Computed values

Q: What does HSE06 ΔSCF on r2SCAN+rVV10 geometries give for a surface Zn atom (bonded to 3 O, and to Cl of the adsorbate; 1.4 Å below the adsorbate-free surface's top heavy atom; Zn-O 1.95 to 1.97 Å, Zn-adsorbate Cl 2.44 Å) beside intact adsorbed HfCl4 on hydroxylated wz-ZnO(0001) (5.6 μ-OH nm⁻²) (coverage 0.92 per nm²) (remark: its lab check passed, but had no case like this; the slab has an unscreened polarization field; the slab's own field lowers the top's lines by roughly 0.2 eV against the substrate's; its calibration, in a metal, may not carry over; a bond of the surface opens)?
A: The Zn 2p3/2 BE (vs. E_vac of the adsorbate-free surface, one-point calibration to experiment) is 1024.90 eV.